Calculated properties

bare W(110), band of the antisymmetric W-C stretch of C bonded to O, Ru and three W (one mode per cell) at the reacting site after the step Ru(dmbd)(CO)3 → Ru(dmbd)(CO)2* + CO* (dmbd = 2,3-dimethylbutadiene), 1.1 nm² cell / GGA-PBEsol (remark: not checked against measurements; the product may have lower forms) / integrated IR absorption intensity per cell, polarised along the surface normal: 0.0 km/mol
2H-MoS2 (P63/mmc), F on S's site next to N on S's site, 2H polytype, at the measured lattice, charge 0, C3v symmetry, local vibrational mode: the 3rd highest of 3, mostly of atoms other than the defect's N and F, in a phonon gap / RPBE (remark: its lab check passed, but had no case like this) / harmonic vibrational frequency: 248 cm^-1
a-InGaZnO4 (cooling rate 270 K/ps), Zn atom (neighbours O at 1.93, 2.01 and 2.02 Å; H at 1.65 Å; nearest metal Zn at 2.98 Å; 1.65 Å from the defect) at an O vacancy with one H 4.0 Å away (charge +1; as H on metal; the missing O was bonded to 1 In and 2 Zn; the metals nearest to the vacant site are Zn at 1.8 Å, In at 2.2 Å, Zn at 2.3 Å, In at 2.8 Å and Ga at 3.1 Å) / r²SCAN (remark: such values missed their lab check; a learned potential made the glass; includes a lasting rearrangement of the glass) / QCC C_Q for Zn-67: -13.6 MHz / quadrupolar asymmetry parameter η_Q: 0.67
intact Sn-Al bond near the interface of a-Al2O3 on SnO(001), 0.7 Å into the SnO from interface 1, at a site bonded to 1 Al + 4 O, Fermi level at the VBM of SnO / HISS (remark: one site in one model; not checked against measurements) / formation energy referenced to the neutral as-built site, charge state 0: 0.00 eV
Si dangling bond (backed by two N and one O) with added S near the interface of SiO2 on Si3N4, 0.7 Å into the amorphous Si3N4 from interface 2 / HSE (remark: one site in one model; the site was built around H, so may be tight; a lower structure may be missing; not checked against measurements) / detachment energy of sulfur as a free atom, with the charge state staying at 0: 3.12 eV / detachment energy of sulfur as a free atom, with the charge state staying at -1: 3.68 eV / binding energy E_b referenced to an isolated S atom, positive for a bound state, for the Fermi level at the middle of the amorphous Si3N4 band gap: 3.53 eV / energy gain on capture of a free S atom (positive if bound), Fermi level at the a-Si3N4 conduction band minimum: 3.68 eV
hydrogenated amorphous silicon, with 10% H (modelled as H12Si108), one Kr atom, at one cell's lowest site, centred 2.57 Å from the nearest atom of the undisturbed glass, closest contact Kr to H 2.68 Å / r2SCAN+rVV10 (remark: not checked against measurements; a learned potential made the glass) / solution energy E_sol (gas-phase reference, negative = bound): -0.24 eV / solution-energy zero-point correction ΔE_ZPE: 0.01 eV
sublimation 1/2 Ga2(C11H23NO3)2(Me)2(s) → GaC12H26NO3(g) (C11H23NO3 has SMILES COCCN(CC(C)(C)[O-])CC(C)(C)[O-]), molecular crystal, space group P-1, 1 formula unit per primitive cell, hypothetical packing copied from the Al analogue / r2SCAN+rVV10//rev-vdW-DF2 (remark: the same calculation in rev-vdW-DF2 missed its lab check on differences between like compounds) / sublimation energy at 0 K without ZPE: 177.3 kJ/mol / molar sublimation enthalpy Δ_subH_m(298 K): 171.6 kJ/mol
LiNbO3-type LiTaO3, Cu at an interstitial site (Cu_i) / G0W0@r2SCAN + r2SCAN relaxation energies (remark: a lower state may be missing; less sure for a partly filled d or f shell; the host's gap is unsure; the guest may have taken a host atom's site; not converged with the cell's size; not checked against measurements) / (+2/+1) thermodynamic transition level above the valence band edge: 3.73 eV